First-principles data

α-cristobalite SiO2(101) with 4.9 single silanols per nm², reaction O-BiCl2* + Sb(SiMe3)3 → O-BiCl(Sb(SiMe3)2)* + SiMe3Cl (ligand swap with a co-reactant; following O-H* + BiCl3 → O-BiCl2* + HCl; the grafted Bi is bonded to one O of the surface), 1.63 nm² cell by r2SCAN+rVV10 => bond distance of the new Bi-Sb bond in the product state 2.92 angstrom